Within HSE, Ge-site B (4-fold site) in tetragonal Ti4Pt3NiGe4 (No. 115) (with 12.5% boron) (remark: doubtful: the k-mesh, or the interpolation on it, may be too coarse) is found to have a calculated largest eigenvalue gap in the neighborhood of the Fermi level of 0.832 eV. Na-site Mn in monoclinic NaLaNiWO6 (No. 11) (site fraction 1/4) was studied in r2SCAN+rVV10, where its total magnetic moment per cell equals 12 μB and its largest local magnetic moment (spin contribution) equals 4.391 μB. Within HSE, the (11-20) surface of CsLuTe2 (R-3m) (8.8 Å film) is found to have a mean nearest-neighbour (NN) spacing of 3.161 Å, a geometric slab thickness excluding atomic radii of 7.628 Å and a shortest interatomic distance d_min of 2.884 Å. A sheet of Sn2S3 was studied in TASK, where its E_vac − E_VBM equals 5.9 eV.